Computed values

Task: estimate the HSE06 ΔSCF on r²SCAN+rVV10 geometries result for a surface Zr atom (bonded to 6 O, and to O of the adsorbate; 1.3 Å below the adsorbate-free surface's top heavy atom) beside the adsorbed product of the step O-Zr(NMe2)3* + H2O → O-Zr(NMe2)2(OH)* + HNMe2 (earlier: Zr(NMe2)4 binds at O-H and loses NMe2 as HNMe2) on OH-terminated m-ZrO₂(1̄11) (4.5 bridging OH nm⁻²) (coverage 0.75 × 10¹⁴ cm⁻²) (remark: its lab check passed, but had no case like this; its calibration, in a metal, may not carry over; the product may have lower forms; less sure for a transition metal in a compound).
Answer: binding energy E_b of the zirconium 3d5/2 level with respect to the vacuum level of the surface without adsorbates (calibrated to one measured line) 186.44 eV